DFT-PBE predicts that orthorhombic Mg1 O4 Se1 [#63] has a lattice parameter a of 5.499 Å, a lattice parameter b of 8.342 Å, a cell length c of 6.658 Å, a ρ of 3.637 g/cc and a mean nearest-neighbor separation of 1.730 Å.
PET-MAD-S 1.6 (machine-learned potential) predicts that tetragonal Br1 Cs1 F1 Tl1 [#99] has a K0 of 15 GPa.
DFT-r2SCAN gives rhombohedral Al3 O6 Y1 [#146] (uniaxial strain ε = +0.8% along [0001]) an atomic volume of 9.6 Å³ per atom.
DFT-PBEsol gives monoclinic Ag7 Au1 Ga1 In1 [#6] a ΔHf of -0.01 eV per atom.